Simulation summary

RPBE at r2SCAN's lattice predicts that Ga on As's site next to N on As's site in zinc-blende GaAs (F-43m) (charge 0, Cs symmetry, local vibrational mode: the highest of 3) (remark: the ground state's spin is unsure; another spin is lower in r2SCAN) has a harmonic vibrational frequency (64-site supercell, single k-point) of 456 cm^-1.